First-principles data

compound & method & remark & result \\
\hline
β′-TaRu(101) deposited on tetragonal copper dialuminide (101) & r²SCAN+rVV10 & - & work of separation per unit area 3.85 J/m2; shortest film–substrate distance 2.45 Å; contact potential -0.0396 eV \\
Fdd2 Y3Ge5(001) on P63/mmc Ru(10-10) & r²SCAN+rVV10 & - & work of separation per unit area 3.88 J/m2; shortest film–substrate distance 2.41 Å; contact potential -0.488 eV \\
I41/amd WB(112) on P4/nbm BaAl2Te4(100) & r²SCAN+rVV10 & this method failed a lab check: work of separation & work of separation per unit area 0.759 J/m2 \\
lead(111) bonded to dimolybdenum carbide (101) & r²SCAN+rVV10 & - & interface separation energy 2.09 J/m2; work of adhesion (limited to the metal's work of cohesion) 0.931 J/m2; wetting angle θ 0 °; equilibrium interfacial distance d0 2.00 Å \\
orthorhombic ruthenium diboride (100) deposited on hexagonal magnesium diboride (0001) & r²SCAN+rVV10 & - & work of separation per unit area 4.32 J/m2; shortest film–substrate distance 1.67 Å; contact potential -0.518 eV \\
Fm-3m Al(111) on Fd-3m MgCu2(111) & r²SCAN+rVV10 & - & work of separation per unit area 3.39 J/m2; shortest film–substrate distance 2.50 Å; contact potential -0.388 eV \\
rhombohedral RbDyS2(11-20) deposited on orthorhombic dicalcium germanide (001) & r²SCAN+rVV10 & - & work of separation per unit area 0.779 J/m2; shortest film–substrate distance 2.72 Å; interface dipole -0.507 eV \\
orthorhombic magnesium silicon nitride (120) deposited on 2H-AgAlO2(11-20) & r²SCAN+rVV10 & - & work of separation per unit area 2.55 J/m2; shortest film–substrate distance 1.71 Å; interface dipole 0.416 eV \\
trigonal GST(0001) deposited on β-BaB2O4(11-20) & r²SCAN+rVV10 & - & work of separation per unit area 0.340 J/m2; shortest film–substrate distance 2.63 Å; interface dipole 0.611 eV \\
Pnma CaTiO3(001) on F-43m GaP(110) & r²SCAN+rVV10 & - & work of separation per unit area 1.25 J/m2; shortest film–substrate distance 1.98 Å; interface dipole -1.84 eV \\
bilayer TeO2 & r²SCAN+rVV10 & - & separation energy per unit area 0.436 J/m2; in-plane interlayer spring constant per unit area (k∥) 37.0 GPa/nm; interlayer gap measured between outermost atom centers 2.08 Å \\
tetragonal dititanium nitride (110) deposited on cubic tantalum nitride (100), lattice match 2 & r²SCAN+rVV10 & - & work of separation per unit area 4.04 J/m2; shortest film–substrate distance 1.96 Å; contact potential 0.155 eV \\
antifluorite sodium oxide (111) deposited on tetragonal tin dioxide (100) & r²SCAN+rVV10 & - & work of separation per unit area 0.686 J/m2; shortest film–substrate distance 2.26 Å; interface dipole -2.99 eV \\
rhombohedral antimony(01-15) deposited on perovskite calcium stannate (010) & r²SCAN+rVV10 & this method failed a lab check: work of separation & work of separation per unit area 0.566 J/m2 \\
F-43m GaP(100) on I-42d CaGeN2(001) & r²SCAN+rVV10 & - & work of separation per unit area 3.15 J/m2; shortest film–substrate distance 1.99 Å; interface dipole 2.54 eV \\
cubic potassium tantalate (100) deposited on tetragonal Cu2HgGeS4(001) & r²SCAN+rVV10 & - & work of separation per unit area 0.568 J/m2; shortest film–substrate distance 1.98 Å; interface dipole -2.62 eV \\
cubic barium oxide (100) deposited on half-Heusler VFeSb(100), lattice match 2 & r²SCAN+rVV10 & - & work of separation per unit area 1.73 J/m2; shortest film–substrate distance 1.81 Å; interface dipole -1.98 eV \\
tin(100) bonded to Ta-ended ε-TaN-type tantalum nitride (0001) & r²SCAN+rVV10 & - & interface separation energy 3.67 J/m2; work of adhesion (limited to the metal's work of cohesion) 1.19 J/m2; wetting angle θ 0 °; equilibrium interfacial distance d0 2.15 Å \\
monoclinic strontium pyroborate (001) deposited on fluorite calcium fluoride (110) & r²SCAN+rVV10 & - & work of separation per unit area 1.58 J/m2; shortest film–substrate distance 2.25 Å; interface dipole 0.294 eV \\
orthorhombic calcium scandate (100) deposited on rhombohedral molybdenum disulfide (0001) & r²SCAN+rVV10 & - & work of separation per unit area 0.446 J/m2; shortest film–substrate distance 3.00 Å; interface dipole -0.415 eV \\
cubic lead sulfide (111) deposited on cubic gallium arsenide (111)B, lattice match 3 & r²SCAN+rVV10 & - & work of separation per unit area 1.05 J/m2; shortest film–substrate distance 2.29 Å; interface dipole -1.44 eV \\
I41/amd Mg2NF(001) on F-43m InAs(110) & r²SCAN+rVV10 & - & work of separation per unit area 0.520 J/m2; shortest film–substrate distance 2.35 Å; interface dipole -0.943 eV \\
cubic titanium nickel tin (110) deposited on cubic sodium bromide (110), lattice match 2 & r²SCAN+rVV10 & - & work of separation per unit area 1.11 J/m2; shortest film–substrate distance 2.54 Å; interface dipole 1.87 eV \\
Im-3m K(110) on R3m MoS2(0001) & r²SCAN+rVV10 & this method failed a lab check: work of separation & work of separation per unit area 0.684 J/m2 \\
cubic YMg(110) deposited on B2 TbMg(110) & r²SCAN+rVV10 & - & work of separation per unit area 2.26 J/m2; shortest film–substrate distance 3.28 Å; contact potential 0.0533 eV \\
cubic carbon(100) deposited on cubic germanium(100) & r²SCAN+rVV10 & - & work of separation per unit area 3.42 J/m2; shortest film–substrate distance 1.96 Å \\
Fm-3m Pt(100) on Fm-3m CeO2(111) & r²SCAN+rVV10 & this method failed a lab check: work of separation & work of separation per unit area 1.67 J/m2 \\
orthorhombic BaSiN2(010) deposited on perovskite gadolinium scandate (001), lattice match 2 & r²SCAN+rVV10 & - & work of separation per unit area 0.812 J/m2; shortest film–substrate distance 2.47 Å \\
hexagonal Nb3Se4(11-20) deposited on cubic titanium carbide (100) & r²SCAN+rVV10 & - & work of separation per unit area 0.927 J/m2; shortest film–substrate distance 1.92 Å; contact potential 0.182 eV \\
orthorhombic BaPd(010) deposited on rhombohedral LaCuO3(11-20) & r²SCAN+rVV10 & - & work of separation per unit area 2.36 J/m2; shortest film–substrate distance 2.05 Å; contact potential -3.85 eV \\
rhombohedral calcium hexafluoroplatinate (11-20) deposited on cubic cesium fluoride (100) & r²SCAN+rVV10 & - & work of separation per unit area 0.426 J/m2; shortest film–substrate distance 2.09 Å; interface dipole 1.19 eV \\
Fm-3m BaS(100) on P-4m2 CdZnTe2(100) [zincblende (110)], fit 2 & r²SCAN+rVV10 & - & work of separation per unit area 0.349 J/m2; shortest film–substrate distance 2.69 Å; interface dipole -1.51 eV \\